{"formula": "gas-phase dissociative ionization e⁻ + Mo(NtBu)2Me2 → Mo(NtBu)2Me⁺ + CH3 + 2 e⁻", "xc": "PBE0-D3(BJ)//ωB97X-D3(BJ)", "remark": "not checked against measurements", "thermochemical threshold at 0 K [eV]": 9.34}
{"formula": "gas-phase dissociative ionization e⁻ + BCl3(NMe3) → BCl3⁺ + NMe3 + 2 e⁻", "xc": "B2GP-PLYP-D3(BJ)//ωB97X-D3(BJ)", "remark": "not checked against measurements", "thermochemical threshold at 0 K [eV]": 12.74}
{"formula": "the reaction Mo((CH3)3CN)2(N(CH3)2)(NH2)* → Mo((CH3)3CN)2(N(CH3)2)(NH)* + H* on Mo/N-terminated β-Mo2N(001)", "xc": "harmonic transition-state theory on r2SCAN+rVV10//rev-vdW-DF2", "remark": "the same calculation in rev-vdW-DF2 missed its lab check on barriers; the program warned about an electronic state", "200 °C forward rate constant, log10(k/s⁻¹)": -0.8, "300 °C forward rate constant, log10(k/s⁻¹)": 1.7, "400 °C forward rate constant, log10(k/s⁻¹)": 3.4, "log10 kb (s⁻¹ per site, unit coverages) at 300 °C": 2.1}
{"formula": "(2×1)-reconstructed Si(100) surface with one Si–OH and one Si–H per dimer, all Si–OH on the same side of the row", "case": "C atom (in C3H6O2; bonded to 3 H and C) of reacted EtCOOH (inserted into a surface Si-Si bond), adsorbed at an areal density of 0.85/nm²", "xc": "r2SCAN on r2SCAN+rVV10 geometries", "remark": "other products may be lower", "C Bader charge (ground state) [e]": -0.06, "Bader charge on C in the core-hole state, including the charge of the hole [e]": -1.10, "screening electrons gained by the adsorbate with the core hole (Bader count, which overstates charge transfer)": 0.16}
{"formula": "Cd + Re system (two neutral atoms in free space)", "case": "lowest state found, impact parameter b = 0, vs. Ecm", "xc": "scalar-relativistic ωB97M-V", "remark": "not checked against measurements; lacks spin-orbit coupling, which matters here", "apsis of the collision at 1 eV [Å]": 2.421, "apsis of the collision at 3 eV [Å]": 2.154, "apsis of the collision at 10 eV [Å]": 1.834, "apsis of the collision at 30 eV [Å]": 1.540, "apsis of the collision at 100 eV [Å]": 1.228}
{"formula": "amorphous InGaO_x (In/Ga = 3/1)", "case": "O atom (bonded to 4 In; 3.93 Å from the defect) at interstitial H (charge +1; as a hydroxyl; nearest metals In at 2.5 Å, In at 2.6 Å, In at 2.8 Å, In at 2.9 Å and In at 2.9 Å)", "xc": "HSE06 on r2SCAN geometries", "remark": "such values missed their lab check; a learned potential made the glass", "¹⁷O quadrupole coupling C_Q (eQV_zz/h) [MHz]": 4.46}
{"formula": "amorphous multicomponent oxide with In, Ga and Zn cations in a mole ratio of 5:1:6", "case": "Zn atom (bonded to 4 O at 1.95 to 2.10 Å), quenched structure 2, no defects", "xc": "HSE06 on r2SCAN geometries", "remark": "such values missed their lab check; a learned potential made the glass", "⁶⁷Zn quadrupole coupling C_Q (eQV_zz/h) [MHz]": -22.3}
{"formula": "reaction Ti(CH3CH(CH3)O)4(NH2)* → Ti(CH3CH(CH3)OH)(CH3CH(CH3)O)3(NH)* on N/Ti-terminated TiN(100)", "xc": "optB88-vdW//rev-vdW-DF2", "remark": "the same calculation in rev-vdW-DF2 missed its lab check", "activation barrier relative to the adsorbed reactant [eV]": 1.65}
{"formula": "hydroxylated monoclinic HfO2(-111), with 2.3 terminal OH and 2.3 bridging OH per nm²", "case": "surface Hf atom (bonded to 6 O, and to O of the adsorbate; 1.9 Å below the adsorbate-free surface's top heavy atom; one of 2 alike) beside intact adsorbed CoCp(CO)2, coverage 0.76 per nm²", "xc": "r2SCAN ΔSCF on r2SCAN+rVV10 geometries", "remark": "its lab check passed, but had no case like this; a bond of the surface opens; less sure, as electrons probably drifted into a level that the hole pulls down; less sure for a transition metal in a compound", "Hf 4f7/2 BE shift from the substrate signal [eV]": 0.14, "final-state (screening) contribution to the Hf 4f7/2 binding energy shift from the substrate line [eV]": 0.01}
{"formula": "Al8Cu4Lu", "sg": "I4/mmm", "case": "r2SCAN-relaxed structure", "xc": "r2SCAN with spin–orbit coupling", "average carrier speed at the Fermi level [×10⁵ m/s]": 6.98}
{"formula": "surface-fluorinated monoclinic ZrO2(-111) (F coverage: 18.0 atoms/nm²)", "case": "ligand transfer F* + Hacac → acac* + HF, which hands acac to a top Zr atom (originally bonded to 5 F and 3 O), 1.33 nm² surface cell", "xc": "ωB97M-V//r2SCAN+rVV10", "remark": "r2SCAN+rVV10 missed its lab check on barriers; the barrier may be largely the molecule's release from another site; the starting site has a lower form; the surface is metastable, as it has a lower form", "energy barrier from the adsorbed state [eV]": 0.98, "transition-state energy vs. reactants at infinite separation [eV]": -0.41}
{"formula": "diamond-cubic Ge", "sg": "Fd-3m", "case": "substitutional magnesium impurity, defects of charge -2 at 1 × 10²⁰ cm⁻³, no scattering by free electrons or holes", "xc": "r2SCAN + T-matrix and Boltzmann transport", "remark": "this method missed its lab check on dopants that give free carriers", "κL (300 K, boundary MFP 20 nm) [W m⁻¹ K⁻¹]": 6.77, "κL (300 K, boundary MFP 100 nm) [W m⁻¹ K⁻¹]": 12.7, "κL (300 K, boundary MFP 1000 nm) [W m⁻¹ K⁻¹]": 20.6}